DFT results

According to DFT-PBEsol, AgCrS2(11-20) surface [R3m, #160] (3.5 Å film) has an E_vac − EF of 4.84 eV.
According to DFT (LDA), AuCuSn8(010) surface [C222, #21] (18.3 Å film) has an E_vac − EF of 4.27 eV.
At the DFT-PBEsol level, Ti5C2N3(100) surface [C2/m, #12] (8.7 Å film) shows an E_vac − EF of 3.81 eV.
At the DFT-PBE level, a two-dimensional crystal of TaTiS2Se2 [C2/m, #12] (2 layers) shows an E_vac − EF of 5.20 eV.